DFT results

Calculations on BaPtCuZn in R3m with DFT (r2SCAN) (remark: doubtful) yield a ⟨vF⟩ of 4.946 10⁵ m/s.